First-principles data

crystal; space group; method; net magnetic moment μ [μ_B/atom]; expt.
orthorhombic GeS; Pnma; hybrid DFT (HSE06); 0.00; -
Ag₆GeO₈S; I4₁/amd, no. 141; DFT (r2SCAN); 0.00; -
In₂Ni₂O₇; Fd-3m, no. 227; B3LYP; 0.00; -
AlInO₃; R-3, no. 148; DFT (r2SCAN); 0.00; -
Ca₄O₅Pb; I4/m, no. 87; hybrid DFT (HSE06); 0.00; -
O₅Ru₂; P4₂/mnm, no. 136; DFT (r2SCAN); 0.00; -
Sr4Zn2Ge; Pnma; DFT (r2SCAN); 0.00; -
B₂Co; P2₁/m, no. 11; DFT (r2SCAN); 0.00; -
τ-Al₂B₆Co₂₁; -; DFT (r2SCAN); 0.90; -
MgFe2O4; P2/c; DFT (r2SCAN); 0.00; MgFe2O4 (spinel, Fd-3m): saturation moment per atom = 0.157 μB (0 K)
Cr3Ir2Au2; P4/mmm; DFT (r2SCAN); 0.00; -
Ba₆Ge₁₄O₅₄OsSi₉; Pm, no. 6; DFT (r2SCAN); 0.00; -